First-principles data

[r²SCAN] β-Si3N4, nitrogen interstitial (N(i)), net magnetization 1 μB (q = 0), 0 μB (q = -1), metastable geometry for q = 0 (remark: such values missed their lab check): effective phonon energy ħΩ in charge state 0, along the 0/-1 configuration coordinate = 44 meV, structural relaxation energy of the q = -1 state from the atomic positions of the q = 0 state = 1.56 eV, Huang–Rhys factor S for relaxation in charge state -1 from the geometry of charge state 0 = 30, effective phonon energy ħΩ in charge state -1, along the 0/-1 configuration coordinate = 48 meV, luminescence band width at 0 K for capture of an electron by the defect with charge 0 = 0.68 eV
[r²SCAN] α-quartz SiO2 (P3221), boron incorporated on the silicon sublattice (BSi), net magnetization 2 μB (q = +1), 1 μB (q = 0), metastable geometry for q = +1 (remark: the same atoms are lower as another defect; one charge would lose its carrier to a band; one vibration describes it poorly; such values missed their lab check): effective phonon energy ħΩ in charge state +1, along the +1/0 configuration coordinate = 59 meV, Huang–Rhys factor S for relaxation in charge state 0 from the geometry of charge state +1 = 12, effective phonon energy ħΩ in charge state 0, along the +1/0 configuration coordinate = 24 meV, luminescence band width at 0 K for capture of an electron by the defect with charge +1 = 0.49 eV